Relaxed structures from a DFT study of interstitial Li at the As core of the 90° Shockley partial in BAs (F-43m)

They can include metastable forms and reference structures, such as a clean host or a free molecule. Learned potentials proposed many of the starting structures, and made any amorphous part.

The defect in the dipole's cell (As288B288Li, charge -2, net moment 1 μB), relaxed in r2SCAN:
577
Lattice="16.5858 -16.6472 0.0114 18.557 16.6472 -0.0169 0 0 13.5337" pbc="T T T"
As 17.346 -14.205 0.04
B 19.252 -13.496 0.036
As 13.309 -11.431 0.022
As 19.161 -11.425 0.026
B 15.255 -10.731 0.025
B 21.073 -10.706 0.019
As 9.29 -8.682 0.015
As 15.212 -8.651 0.021
As 21.038 -8.656 0.015
B 11.263 -7.962 0.006
B 17.166 -7.964 0.021
As 17.177 -5.889 0.022
As 22.971 -5.936 0.005
B 24.909 -5.295 0.008
B 7.257 -5.176 0.015
B 13.263 -5.174 0.017
B 19.136 -5.205 0.019
As 24.929 -3.27 0.012
As 30.627 -3.177 0.024
As 7.19 -3.083 0.011
As 13.337 -3.088 0.019
As 19.21 -3.133 0.023
B 21.174 -2.458 0.018
B 3.219 -2.433 0.037
B 15.348 -2.415 0.022
As 21.331 -0.385 0.035
As 32.352 -0.36 0.032
As 15.562 -0.34 0.037
B 17.545 0.349 0.027
B 23.276 0.255 0.021
B 30.395 0.329 0.045
As 17.782 2.423 0.022
As 23.619 2.388 0.013
As 30.04 2.405 0.012
As 6.495 2.488 0.016
As 12.06 2.556 0.031
B 25.926 2.989 -0.005
B 19.773 3.114 0.023
B 31.972 3.139 0.012
B 13.995 3.182 0.016
As 25.877 5.103 0
As 14.073 5.233 0.01
As 19.886 5.19 0.016
B 27.868 5.844 0.003
B 16.017 5.91 0.012
B 21.873 5.868 0.017
As 16.049 7.971 0.011
As 21.905 7.955 0.012
B 12.192 8.646 -0.002
B 23.879 8.64 0.008
B 17.992 8.664 0.01
As 12.182 10.684 -0.003
As 17.975 10.735 0.011
As 23.861 10.741 0.007
B 14.096 11.406 0.007
B 19.915 11.431 0.011
As 19.841 13.507 0.017
B 15.939 14.193 0.013
As 3.008 -0.339 0.087
B 1.02 0.355 0.065
B 6.744 0.392 0.089
Li 25.327 0.888 0.106
B 11.597 0.572 0.306
B 9.947 0.567 1.002
As 9.327 2.544 1.534
As 10.301 -3.009 1.599
B 7.366 5.971 1.649
As 14.428 -14.208 1.728
B 16.35 -13.499 1.728
As 16.248 -11.427 1.719
As 22.045 -11.396 1.701
B 12.298 -10.745 1.713
B 18.18 -10.732 1.716
As 12.259 -8.652 1.706
As 18.138 -8.663 1.712
As 23.932 -8.646 1.682
B 8.295 -7.972 1.709
B 14.225 -7.955 1.715
B 20.075 -7.97 1.709
B 25.875 -7.994 1.695
As 25.869 -5.965 1.699
As 14.234 -5.867 1.716
As 20.083 -5.91 1.71
As 8.291 -5.845 1.701
B 27.805 -5.304 1.703
B 16.212 -5.19 1.716
B 22.024 -5.241 1.701
B 10.28 -5.127 1.656
As 27.786 -3.273 1.706
As 22.081 -3.187 1.707
As 4.246 -3.108 1.729
As 16.288 -3.112 1.722
B 24.017 -2.553 1.703
B 29.654 -2.488 1.711
B 6.2 -2.369 1.74
B 12.381 -2.354 1.692
B 18.273 -2.428 1.719
As 24.197 -0.522 1.745
As 18.448 -0.352 1.734
As 29.493 -0.398 1.727
B 27.537 0.212 1.662
B 20.433 0.331 1.732
B 14.682 0.365 1.738
B 33.253 0.352 1.727
As 27.037 2.298 1.696
As 14.892 2.442 1.71
As 20.713 2.402 1.721
As 3.649 2.453 1.722
B 16.853 3.128 1.714
B 22.747 3.079 1.739
B 28.995 3.088 1.699
B 5.523 3.195 1.699
B 11.176 3.311 1.69
As 16.96 5.201 1.705
As 22.854 5.162 1.712
As 28.895 5.172 1.698
As 11.204 5.314 1.694
B 24.871 5.805 1.7
B 13.141 5.942 1.697
B 18.924 5.892 1.706
As 24.884 7.935 1.695
As 13.157 7.98 1.694
As 18.963 7.968 1.703
B 15.087 8.669 1.699
B 20.924 8.66 1.703
As 15.067 10.727 1.7
As 20.909 10.743 1.704
B 16.991 11.429 1.702
B 22.865 11.449 1.701
As 16.917 13.498 1.705
B 18.832 14.202 1.707
As 18.631 16.295 1.72
As 12.72 -0.283 1.777
B 3.974 0.373 1.79
As 6.039 -0.268 1.883
As 9.842 -0.238 3.037
B 9.402 -2.301 3.299
As 26.622 -0.537 3.321
B 8.352 3.28 3.256
As 8.333 5.301 3.318
As 17.341 -14.205 3.424
B 19.25 -13.493 3.421
As 13.307 -11.434 3.409
As 19.158 -11.427 3.409
B 15.254 -10.734 3.411
B 21.076 -10.721 3.401
As 9.286 -8.686 3.4
As 15.212 -8.655 3.406
As 21.039 -8.665 3.398
B 11.257 -7.952 3.392
B 17.165 -7.966 3.405
B 22.969 -7.978 3.382
As 17.179 -5.892 3.405
As 22.968 -5.939 3.391
As 11.257 -5.835 3.377
B 24.907 -5.299 3.391
B 13.251 -5.159 3.408
B 19.136 -5.205 3.403
B 7.309 -5.117 3.403
As 24.924 -3.275 3.394
As 30.619 -3.172 3.403
As 13.303 -3.064 3.418
As 19.215 -3.133 3.406
As 7.297 -2.979 3.401
B 26.832 -2.577 3.372
B 21.178 -2.456 3.402
B 3.199 -2.437 3.414
B 15.329 -2.408 3.418
As 21.362 -0.382 3.423
As 32.337 -0.359 3.42
As 2.973 -0.343 3.437
B 23.343 0.253 3.425
B 30.379 0.33 3.423
B 0.992 0.354 3.425
B 17.526 0.351 3.435
As 23.753 2.309 3.398
As 17.78 2.424 3.409
As 30.032 2.406 3.404
As 12.022 2.484 3.379
As 6.474 2.557 3.404
B 25.9 2.924 3.382
B 13.971 3.145 3.398
B 19.77 3.115 3.407
B 31.967 3.137 3.402
As 25.876 5.076 3.383
As 14.061 5.211 3.389
As 19.889 5.193 3.397
B 27.861 5.839 3.387
B 16.009 5.898 3.395
B 21.878 5.878 3.396
B 10.252 5.973 3.378
As 10.252 7.997 3.383
As 16.043 7.965 3.39
As 21.914 7.967 3.392
B 12.193 8.649 3.384
B 17.987 8.66 3.394
B 23.894 8.659 3.385
As 12.18 10.684 3.382
As 17.968 10.733 3.393
As 23.889 10.774 3.386
B 14.093 11.411 3.389
B 19.907 11.428 3.394
As 19.828 13.504 3.397
B 15.934 14.196 3.397
As 15.53 -0.333 3.458
B 11.783 0.397 3.452
B 6.929 0.561 3.706
B 8.571 0.558 4.414
As 9.19 2.524 4.935
As 10.288 -3.009 5.05
B 27.495 0.269 5.012
B 7.373 5.955 5.035
As 14.413 -14.215 5.119
B 16.342 -13.507 5.117
As 16.243 -11.432 5.105
As 22.042 -11.39 5.099
B 12.289 -10.75 5.097
B 18.177 -10.735 5.102
As 12.256 -8.657 5.087
As 18.136 -8.665 5.098
As 23.935 -8.653 5.068
B 8.292 -7.976 5.091
B 14.223 -7.96 5.095
B 20.074 -7.972 5.092
B 25.872 -7.986 5.083
As 25.865 -5.959 5.085
As 8.29 -5.853 5.091
As 14.235 -5.874 5.094
As 20.082 -5.911 5.093
B 27.799 -5.295 5.077
B 16.214 -5.195 5.096
B 22.023 -5.239 5.087
B 10.273 -5.129 5.074
As 27.772 -3.26 5.058
As 22.078 -3.185 5.094
As 4.227 -3.128 5.095
As 16.296 -3.118 5.099
B 24.016 -2.567 5.095
B 29.641 -2.489 5.089
B 6.159 -2.373 5.091
B 18.279 -2.428 5.098
B 12.331 -2.349 5.131
As 24.234 -0.54 5.14
As 18.468 -0.353 5.108
As 29.445 -0.404 5.09
B 20.439 0.335 5.101
B 33.23 0.347 5.124
B 3.854 0.368 5.137
As 27.001 2.314 5.077
As 14.875 2.441 5.101
As 20.728 2.404 5.087
As 3.645 2.458 5.102
B 16.847 3.124 5.096
B 22.766 3.071 5.072
B 28.965 3.083 5.09
B 5.527 3.213 5.101
B 11.127 3.181 5.066
As 11.176 5.241 5.066
As 16.958 5.2 5.088
As 22.856 5.157 5.077
As 28.887 5.168 5.084
B 24.861 5.822 5.065
B 13.121 5.905 5.077
B 18.924 5.889 5.088
As 24.88 7.94 5.071
As 13.146 7.955 5.073
As 18.962 7.965 5.084
B 15.08 8.655 5.079
B 20.923 8.654 5.084
As 15.064 10.716 5.077
As 20.905 10.736 5.083
B 16.988 11.426 5.084
B 22.858 11.436 5.079
As 16.916 13.498 5.088
B 18.835 14.201 5.093
As 18.637 16.294 5.116
As 5.803 -0.289 5.183
B 14.56 0.372 5.16
As 12.485 -0.258 5.253
As 8.676 -0.268 6.416
As 26.603 -0.597 6.58
B 26.839 -2.603 6.744
B 9.133 -2.331 6.674
B 25.819 2.99 6.731
B 8.349 3.259 6.668
As 25.848 5.107 6.75
As 8.324 5.286 6.722
As 17.346 -14.206 6.808
B 19.253 -13.496 6.804
As 13.29 -11.45 6.794
As 19.161 -11.426 6.794
B 15.243 -10.742 6.796
B 21.073 -10.706 6.787
As 9.283 -8.691 6.785
As 15.205 -8.659 6.79
As 21.038 -8.656 6.783
B 11.256 -7.969 6.775
B 17.162 -7.967 6.79
B 22.969 -7.974 6.765
As 11.269 -5.86 6.758
As 17.175 -5.891 6.79
As 22.97 -5.934 6.774
B 24.909 -5.301 6.784
B 7.257 -5.176 6.781
B 13.26 -5.177 6.784
B 19.136 -5.203 6.788
As 24.925 -3.276 6.783
As 30.624 -3.192 6.773
As 7.19 -3.083 6.778
As 13.335 -3.09 6.787
As 19.212 -3.13 6.793
B 3.219 -2.434 6.803
B 15.347 -2.416 6.789
B 21.176 -2.447 6.787
As 21.345 -0.371 6.791
As 32.288 -0.376 6.821
As 15.56 -0.34 6.804
B 17.542 0.349 6.793
B 23.317 0.278 6.785
B 30.27 0.296 6.826
B 1.016 0.353 6.828
As 23.716 2.342 6.756
As 17.787 2.422 6.786
As 29.984 2.371 6.796
As 6.496 2.487 6.782
As 12.059 2.555 6.798
B 19.782 3.112 6.782
B 31.938 3.117 6.793
B 13.994 3.182 6.783
As 14.074 5.232 6.775
As 19.89 5.187 6.778
B 27.842 5.83 6.769
B 16.016 5.911 6.777
B 21.878 5.862 6.774
B 10.25 5.952 6.755
As 10.25 7.984 6.757
As 16.049 7.972 6.773
As 21.907 7.95 6.774
B 12.192 8.639 6.76
B 23.88 8.637 6.769
B 17.992 8.664 6.775
As 12.18 10.674 6.751
As 17.974 10.735 6.775
As 23.861 10.738 6.77
B 14.093 11.397 6.764
B 19.914 11.431 6.776
As 19.84 13.506 6.782
B 15.931 14.187 6.779
As 3.006 -0.341 6.851
B 6.746 0.391 6.855
B 11.597 0.571 7.073
B 9.947 0.566 7.769
As 9.327 2.542 8.301
As 23.933 -8.646 8.45
B 10.278 -5.128 8.423
As 27.8 -3.3 8.432
As 10.3 -3.009 8.366
B 26.177 0.263 8.38
As 26.737 2.288 8.442
B 7.366 5.97 8.416
As 14.423 -14.217 8.491
B 16.347 -13.502 8.493
As 16.246 -11.43 8.485
As 22.046 -11.396 8.468
B 12.261 -10.788 8.482
B 18.18 -10.73 8.483
As 12.238 -8.677 8.473
As 18.141 -8.659 8.48
B 8.291 -7.972 8.476
B 14.212 -7.971 8.482
B 20.08 -7.961 8.476
B 25.874 -7.998 8.465
As 25.869 -5.97 8.468
As 14.226 -5.877 8.482
As 20.093 -5.896 8.478
As 8.29 -5.846 8.468
B 27.804 -5.323 8.451
B 16.207 -5.195 8.483
B 22.04 -5.216 8.469
As 4.247 -3.111 8.494
As 16.285 -3.115 8.489
As 22.105 -3.149 8.476
B 29.695 -2.56 8.489
B 24.058 -2.489 8.471
B 6.201 -2.369 8.505
B 12.38 -2.355 8.459
B 18.271 -2.428 8.486
As 18.448 -0.352 8.496
As 24.193 -0.405 8.494
As 12.72 -0.283 8.544
B 20.433 0.335 8.489
B 33.247 0.344 8.485
B 14.681 0.366 8.504
As 14.892 2.443 8.476
As 20.728 2.404 8.477
As 3.652 2.453 8.487
B 28.88 2.967 8.472
B 16.855 3.129 8.477
B 22.77 3.07 8.471
B 5.525 3.195 8.465
B 11.176 3.309 8.458
As 28.834 5.106 8.467
As 16.961 5.202 8.47
As 22.855 5.157 8.467
As 11.204 5.312 8.461
B 24.862 5.816 8.461
B 13.142 5.94 8.462
B 18.926 5.891 8.469
As 24.88 7.938 8.461
As 13.158 7.976 8.457
As 18.964 7.967 8.467
B 15.088 8.666 8.463
B 20.925 8.658 8.465
As 15.069 10.721 8.462
As 20.91 10.741 8.468
B 16.992 11.424 8.466
B 22.866 11.446 8.467
As 16.918 13.491 8.468
B 18.832 14.199 8.47
As 18.629 16.291 8.478
As 29.449 -0.533 8.594
As 6.04 -0.269 8.648
B 3.977 0.373 8.553
As 9.842 -0.238 9.804
As 27.121 -0.602 9.952
B 8.352 3.279 10.023
B 22.978 -7.965 10.148
As 11.255 -5.838 10.143
B 26.895 -2.604 10.127
B 9.401 -2.301 10.066
As 12.023 2.484 10.146
As 8.334 5.3 10.085
B 10.253 5.971 10.145
As 10.253 7.994 10.15
B 12.195 8.643 10.147
As 12.187 10.676 10.141
As 17.347 -14.204 10.185
B 19.254 -13.491 10.185
As 13.298 -11.448 10.171
As 19.162 -11.423 10.174
B 15.248 -10.74 10.174
B 21.08 -10.715 10.166
As 9.281 -8.691 10.166
As 15.209 -8.66 10.171
As 21.046 -8.656 10.164
B 11.251 -7.957 10.158
B 17.164 -7.967 10.17
As 17.179 -5.892 10.171
As 22.983 -5.917 10.158
B 24.926 -5.264 10.155
B 13.248 -5.161 10.174
B 19.138 -5.201 10.169
B 7.308 -5.117 10.17
As 24.953 -3.217 10.16
As 30.643 -3.209 10.183
As 13.302 -3.065 10.184
As 19.219 -3.129 10.172
As 7.297 -2.979 10.168
B 3.2 -2.438 10.179
B 15.328 -2.409 10.184
B 21.182 -2.445 10.171
As 21.358 -0.37 10.18
As 32.371 -0.371 10.185
As 2.978 -0.344 10.197
As 15.53 -0.333 10.223
B 23.336 0.287 10.205
B 30.424 0.293 10.186
B 1.001 0.353 10.182
B 11.783 0.397 10.219
B 17.528 0.352 10.199
As 23.717 2.346 10.186
As 17.781 2.425 10.171
As 30.015 2.364 10.151
As 6.474 2.556 10.171
B 25.819 2.98 10.172
B 13.972 3.146 10.164
B 19.772 3.116 10.164
B 31.953 3.123 10.156
As 25.851 5.103 10.168
As 14.062 5.212 10.156
As 19.889 5.194 10.162
B 27.844 5.83 10.158
B 16.01 5.898 10.161
B 21.878 5.878 10.156
As 16.044 7.965 10.158
As 21.913 7.967 10.156
B 17.988 8.658 10.16
B 23.893 8.658 10.154
As 17.969 10.73 10.159
As 23.888 10.773 10.155
B 14.105 11.387 10.164
B 19.908 11.426 10.159
As 19.83 13.502 10.161
B 15.948 14.184 10.164
B 6.929 0.561 10.473
B 8.571 0.558 11.181
As 9.19 2.524 11.702
As 23.938 -8.65 11.833
B 25.874 -7.982 11.845
As 25.871 -5.952 11.848
B 27.813 -5.311 11.838
B 10.273 -5.128 11.84
As 27.807 -3.286 11.83
As 10.287 -3.008 11.816
B 27.564 0.233 11.767
As 27.014 2.299 11.809
B 22.725 3.099 11.839
B 28.983 3.075 11.846
B 11.127 3.181 11.833
As 11.176 5.241 11.833
As 28.89 5.164 11.844
B 24.858 5.825 11.85
B 13.121 5.907 11.845
B 7.374 5.958 11.801
As 24.878 7.943 11.85
As 13.146 7.958 11.842
As 20.905 10.735 11.85
B 22.858 11.436 11.847
As 14.426 -14.214 11.872
B 16.349 -13.503 11.874
As 16.248 -11.429 11.868
As 22.043 -11.388 11.865
B 12.293 -10.751 11.859
B 18.181 -10.732 11.866
As 12.257 -8.656 11.851
As 18.139 -8.662 11.862
B 8.292 -7.974 11.858
B 14.224 -7.96 11.86
B 20.077 -7.967 11.857
As 8.289 -5.851 11.857
As 14.236 -5.873 11.859
As 20.087 -5.906 11.858
B 16.214 -5.194 11.861
B 22.029 -5.229 11.851
As 22.093 -3.175 11.858
As 4.226 -3.127 11.862
As 16.295 -3.118 11.865
B 24.031 -2.523 11.864
B 29.672 -2.499 11.863
B 6.159 -2.373 11.858
B 18.279 -2.428 11.863
B 12.331 -2.348 11.898
As 24.243 -0.492 11.873
As 18.468 -0.353 11.873
As 29.542 -0.401 11.88
As 5.803 -0.289 11.95
B 20.442 0.335 11.868
B 33.276 0.348 11.88
B 3.852 0.369 11.902
B 14.562 0.372 11.927
As 14.876 2.442 11.867
As 20.707 2.408 11.858
As 3.645 2.459 11.867
B 16.848 3.124 11.862
B 5.527 3.214 11.867
As 16.958 5.2 11.856
As 22.845 5.176 11.852
B 18.925 5.888 11.855
As 18.962 7.964 11.852
B 15.082 8.651 11.852
B 20.923 8.653 11.851
As 15.068 10.71 11.855
B 16.993 11.422 11.853
As 16.924 13.494 11.858
B 18.842 14.2 11.859
As 18.662 16.296 11.874
As 12.486 -0.258 12.02
As 8.675 -0.268 13.183
B 9.133 -2.331 13.441
B 8.348 3.26 13.435
B 22.97 -7.974 13.529
As 11.271 -5.856 13.524
B 26.869 -2.667 13.524
As 26.846 -0.68 13.469
As 8.324 5.288 13.488
B 10.25 5.955 13.52
As 10.251 7.988 13.523
